HSE06 gives the (101̄1) Ag₃CuIn₃ surface [P6₃/mmc] (7.6 Å thick layer) a density of states within about 0.2 eV of the Fermi energy of 0.390 states/eV per atom. r²SCAN predicts that neutral Cᵢ in Al₂Mn [Fddd] (simulation box of 24 atoms) (remark: doubtful) has a largest displacement magnitude among host-lattice atoms of 0.165 angstrom. HSE06 gives P_O in BaLu₂O₄ [I4₁/amd] (substituted fraction x = 1/16) a unit-cell parameter a of 7.006 angstrom, a c-axis length of 9.864 angstrom, an average distance from the dopant site to its 4 nearest neighbors of 2.746 angstrom and a per-atom volume change ΔV/V_0 of 2.783 %. mTASK predicts that GeMg₂O₄ [Fd3̄m] has a harmonic mean of the directional hole effective masses of 1.028 m0. LDA predicts that neutral Va_O (site 1 of 3) in CaFeO₅Ta [C2/c] (simulation box of 32 atoms) has a calculated maximum gap around the Fermi energy of 0.977 eV and a calculated occupied-unoccupied gap of 0.000 eV. GGA-PBEsol gives Pd6AlCd [P4/mmm] an average volume per atom of 14.9 A^3/atom. r2SCAN+D4+SOC gives AcCsTe₂ [R3̄m] a harmonic mean of the directional hole effective masses of 0.479 m0. HSE06 predicts that C₄Ta₄Ti [I4/m] has a calculated E_g of 0.00 eV.